Simulation summary

aminated m-HfO2(001) surface with bridging NH2 and bridging OH coverages of 3.8 and 3.8 nm⁻², respectively, surface Hf atom (bonded to 5 O and N, and to Cl of the adsorbate; 1.2 Å below the adsorbate-free surface's top heavy atom) beside reacted HCl (split into Cl (on Hf) and H (on O)), adsorbed at an areal density of 0.95/nm² / HSE06 ΔSCF on r2SCAN+rVV10 geometries (remark: its lab check passed, but had no case like this; the surface is metastable, as it has a lower form; its calibration, in a metal, may not carry over; other products may be lower; less sure for a transition metal in a compound) / Hf 4f7/2 BE (vs. E_vac of the adsorbate-free surface, one-point calibration to experiment) 20.97 eV